{"compound": "a-InGaZnO4 at a low density of 4.75 g/cm³", "system": "O atom (bonded to 1 In, 2 Ga and 1 Zn at 1.89 to 2.26 Å), quenched sample no. 1, free of defects", "method": "HSE06 on r2SCAN geometries", "remark": "such values missed their lab check; a learned potential made the glass", "NQCC C_Q for ¹⁷O [MHz]": -1.89}